We ran DFT (r2SCAN) on an O atom (bonded to 3 In; 2.49 Å from the defect) at interstitial H (charge -1; as a hydroxyl; nearest metals In at 2.5 Å, In at 2.5 Å, In at 2.6 Å, In at 2.8 Å and In at 2.8 Å) in amorphous In2O3 (remark: not checked against measurements; a learned potential made the glass; it may ionize in a larger cell; metals trap two of the electrons, and in HSE06 such forms are almost never as stable as charge +1; includes a lasting rearrangement of the glass; without the cell's charged background, about 0.2 eV higher per unit of positive charge; with the core hole its sign may differ) and found that its O 1s binding energy shift in the initial-state approximation, relative to the O mean in the pristine film is -0.12 eV and its initial-state O 1s core-level shift (CLS) from the same atom's binding energy in the pristine structure is 0.07 eV.
When adsorbed SiH3 on the (0001) surface of cobalt (periodic surface cell of 0.85 square nanometres) is calculated with rev-vdW-DF2 (remark: not checked against measurements), the average formation energy per adsorbate with respect to SiH4 and H2 gases, 1.2 adsorbates/nm² is -1.68 eV and the average formation energy per adsorbate with respect to SiH4 and H2 gases, 2.4 adsorbates/nm² is -1.53 eV.